With rev-vdW-DF2//r2SCAN+rVV10, we obtain for the reaction Ru(acac)2(CO)2 → Ru(acac)2(CO)* + CO* (Ru(acac)2(CO)2 = bis(acetylacetonato)dicarbonylruthenium) at a full inhibitor layer of acetic acid (bound by AcOH → C2H3O2* + ½ H2; 7.6 per nm²), less one molecule per cell, on Ru(0001) (clean surface) (lateral cell area: 1.57 nm²) (remark: not checked against measurements; the inhibitors move aside, over an unknown barrier) a reaction energy (from the separated reactants to the adsorbed products) of 1.19 eV. Calculations on the reaction RuCpEt(CO)2 → C9H9O2Ru* + H* (by C-H scission; RuCpEt(CO)2 = dicarbonyl(cyclopentadienyl)(ethyl)ruthenium) on wurtzite CoO(0001) with 5.7 bridging OH per nm² (a model of native cobalt oxide) (lateral cell area: 1.40 nm²) with r2SCAN+rVV10 (remark: not checked against measurements) yield a reaction energy (from the separated reactants to the adsorbed products) of -0.61 eV. Calculations on the reaction Hf(NMe2)4 → HfC8H24N4(H)* (in which the surface's O-H bond parts, with what it took from the surface in brackets; Hf(NMe2)4 = tetrakis(dimethylamido)hafnium) at a full inhibitor layer of (3-aminopropyl)triethoxysilane (bound by APTES + H* → SiC7H18NO2* + C2H6O; 1.7 per nm²) on a-HfO2 with a surface OH coverage of 6.7 per nm² (lateral cell area: 1.19 nm²) with ωB97M-V//r2SCAN+rVV10 (remark: not checked against measurements; one patch of a glass that a learned potential made) yield a reaction energy (from the separated reactants to the adsorbed products) of -0.80 eV. Calculations on the reaction Co(CO)2* + H2 → Co(CO)(H2)* + CO on amorphous SiO2 with 4.1 OH per nm², carrying the product of O-H* + CoCp(CO)2 → O-Co(CO)2* + CpH (1.45 nm² cell) with optB88-vdW//r2SCAN+rVV10 (remark: not checked against measurements; one patch of a glass that a learned potential made; the precursor's own reaction is doubtful; the slab has a lower form) yield a reaction energy (from the separated reactants to the adsorbed products) of 1.16 eV, a reaction energy (from the separated reactants to the separated products) of 1.47 eV and a desorption energy of the gaseous product of 0.31 eV. With r2SCAN+rVV10, we obtain for the reaction [C3H7O]* + Hf(NMe2)4 → NMe2* + [C3H7O]Hf(NMe2)3 (Hf(NMe2)4 = tetrakis(dimethylamido)hafnium) at a full inhibitor layer of isopropanol (bound by iPrOH → C3H7O* + ½ H2; 3.4 per nm²) on Cu(111) (clean surface) (lateral cell area: 1.48 nm²) (remark: not checked against measurements) a reaction energy (from the separated reactants to the adsorbed products) of -0.79 eV and a reaction energy (from the separated reactants to the separated products) of 0.01 eV. Calculations on the reaction MoO2Cl2 → MoO2Cl* + Cl* at a full inhibitor layer of (dimethylamino)trimethylsilane (bound by SiMe3(NMe2) → SiC3H9* + C2H6N*; 1.1 per nm²), less one molecule per cell, on Mo(110) with a (2×1) overlayer of 0.5 ML O in threefold hollow sites (lateral cell area: 1.82 nm²) with optB88-vdW//r2SCAN+rVV10 (remark: not checked against measurements) yield a reaction energy (from the separated reactants to the adsorbed products) of -2.23 eV. With optB88-vdW//r2SCAN+rVV10, we obtain for the reaction N-H* + Hf(NEtMe)4 → N-Hf(NEtMe)3* + HNEtMe (Hf(NEtMe)4 = tetrakis(ethylmethylamido)hafnium) on Si(100)-(2×1), with one NH2 and one H on each dimer, and every NH2 on the same side of the row (1.18 nm² cell) (remark: not checked against measurements) a reaction energy (from the separated reactants to the adsorbed products) of -1.50 eV, a reaction energy (from the separated reactants to the separated products) of -0.75 eV and a desorption energy of the gaseous product of 0.75 eV. Calculations on the reaction [C6H6N]* + TaCl5 → Cl* + [C6H6N]TaCl4* at a full inhibitor layer of aniline (bound by aniline → C6H6N* + ½ H2; 2.7 per nm²) on W(110) (clean surface) (lateral cell area: 1.48 nm²) with rev-vdW-DF2//r2SCAN+rVV10 (remark: not checked against measurements) yield a reaction energy (from the separated reactants to the adsorbed products) of -1.11 eV. With rev-vdW-DF2//r2SCAN+rVV10, we obtain for the reaction MoCl5 → MoCl4* + Cl* at a full inhibitor layer of benzoic acid (bound by PhCOOH → C7H5O2* + ½ H2; 5.6 per nm²), less one molecule per cell, on clean (100) surface of TiN (lateral cell area: 1.78 nm²) (remark: not checked against measurements) a reaction energy (from the separated reactants to the adsorbed products) of -1.17 eV. Calculations on the reaction Ge-H* + GeCl4 → Ge-Cl* + GeHCl3 on 2×1 reconstruction of the Si0.5Ge0.5 (100) surface terminated with one hydrogen per dimerized atom (lateral cell area: 1.22 nm²) with optB88-vdW//r2SCAN+rVV10 (remark: not checked against measurements; one random arrangement of the alloy) yield a reaction energy (from the separated reactants to the adsorbed products) of -0.73 eV, a reaction energy (from the separated reactants to the separated products) of -0.33 eV and a desorption energy of the gaseous product of 0.39 eV. With rev-vdW-DF2//r2SCAN+rVV10, we obtain for the reaction [C2H5O]* + Ru(EtCp)2 → EtCp* + [C2H5O]Ru(EtCp) (Ru(EtCp)2 = bis(ethylcyclopentadienyl)ruthenium) at a full inhibitor layer of ethanol (bound by EtOH + OH* → C2H5O* + H2O; 3.4 per nm²), less one molecule per cell, on amorphous MoO3 with 4.1 OH per nm² (a model of molybdenum's native oxide) (1.46 nm² cell) (remark: not checked against measurements; one patch of a glass that a learned potential made) a reaction energy (from the separated reactants to the separated products) of 2.18 eV. Calculations on the reaction Mo(PhEt)(PhEt·H)* + H2 → MoH(PhEt)(PhEt·H)* + H* (with that H on an atom that held the fragment) on β-Si3N4(0001) with 6.0 OH and 6.0 NH per nm², carrying the product of O-H* + Mo(PhEt)2 → O-Mo(PhEt)(PhEt·H)* (lateral cell area: 1.50 nm²) with rev-vdW-DF2//r2SCAN+rVV10 (remark: not checked against measurements; a product has no bond to the surface, and might desorb; other bonds change too; the reference surface relaxed to a lower form; the slab has a lower form; the surface rearranged as it relaxed) yield a reaction energy (from the separated reactants to the adsorbed products) of -0.54 eV.